Computed values

formula  system  functional  remark  d(F–Cl) [Å]  height h above the top non-H atom of the adsorbate-free slab [Å]
AlN(0001) with three NH2 and one NH3 per four outermost Al atoms, one on each  F atom (in ClF, which has no bond to the surface; bonded to Cl) of reacted ClF3 (split into ClF2 (with no bond to the surface) and F (on H)), adsorbed at an areal density of 1.00/nm²  r²SCAN+rVV10  the slab has an unscreened polarization field; other products may be lower  1.75  2.8